First-principles data

* OH-terminated amorphous SiO2 (4.1 OH nm⁻²), reaction C4H10O3P* + H* → BuPO3H2 at a full inhibitor layer of butylphosphonic acid (bound by BuPO3H2 + OH* → PC4H10O3* + H2O; 3.4 per nm²), 1.45 nm² surface unit cell: transition-state theory on ωB97M-V//r2SCAN+rVV10 (remark: r2SCAN+rVV10 missed its lab check on layers' densities and losses; one patch of a glass that a learned potential made; other bonds change too; the loss may only thin the layer; the slab has a lower form) log10 of the net rate per site in s⁻¹ at 150 °C, ignoring competing reactions -23.3, log10 of the net rate per site in s⁻¹ at 250 °C, ignoring competing reactions -14.8, log10 of the net rate per site in s⁻¹ at 350 °C, ignoring competing reactions -9.1, log10 of the net rate per site in s⁻¹ at 450 °C, ignoring competing reactions -4.9